Simulation summary

| compound | symmetry | functional | isotropic modulus of rigidity [GPa] | orientation-averaged Young's modulus [GPa] | polycrystalline Poisson's ratio ν | C11 [GPa] | C12 [GPa] | C13 [GPa] | lab value |
|---|---|---|---|---|---|---|---|---|---|
| Eu | Im-3m | PBE+D3 | 9.52 | 23.7 | 0.246 | 19.5 | 13.7 | 13.7 | Eu (bcc, Im-3m): shear modulus = 7.9 GPa (300 K), Young's modulus = 18.2 GPa, Poisson's ratio = 0.167 |